Simulation summary

Crystal & Symmetry & Case & Method & Remark & Result \\
\hline
Br6 Cs1 K1 W1 & F-43m & - & DFT (r2SCAN) & doubtful: a missing or small moment may come from starting with too little spin, or none & density of states within about 0.2 eV of the Fermi level 1.270 states/eV per atom \\
beta-ZrSi & Cmcm & +2.25% uniaxial strain along [100], other dimensions held & SCAN & - & density of states within about 0.2 eV of the Fermi level 0.264 states/eV per atom; mean Fermi velocity 4.734 10⁵ m/s \\
Ge2 La1 Ni1 Ru1 & P4/nmm & - & DFT-PBEsol & - & density of states within about 0.2 eV of the Fermi level 0.562 states/eV per atom \\
Al2 C3 W5 & R-3m & biaxial ε∥ = -3%, (11-20) plane & DFT (r2SCAN) & - & density of states within about 0.2 eV of the Fermi level 0.580 states/eV per atom; energy relative to the unstrained cell 32.76 meV/atom; mean in-plane stress, positive in tension -13.07 GPa \\
L10 AuCu & - & -0.8% strain applied along the [110] axis & vdW-DF3-opt2 & - & density of states within about 0.2 eV of the Fermi level 0.302 states/eV per atom; energy relative to the unstrained cell 0.251 meV/atom; uniaxial stress, positive in tension -0.573 GPa \\
Cu3 Pd1 Sr4 & Pmm2 & - & DFT-PBEsol & - & density of states within about 0.2 eV of the Fermi level 0.493 states/eV per atom \\
rock-salt LaSb & Fm-3m & - & hybrid DFT (HSE06) & - & density of states within about 0.2 eV of the Fermi level 0.075 states/eV per atom \\
Co3 Hf2 Mn1 & R-3m & biaxial ε∥ = -0.5%, (0001) plane & DFT (LDA) & - & density of states within about 0.2 eV of the Fermi level 1.112 states/eV per atom; spin polarisation near the Fermi level 6.81 %; largest spin moment on one atom 1.374 μB; magnetocrystalline anisotropy (positive for an easy axis) -0.185 meV/atom; magnetocrystalline anisotropy per volume (positive for an easy axis) -2.341 MJ/m³; orbital moment of the most magnetic element -0.006 μB \\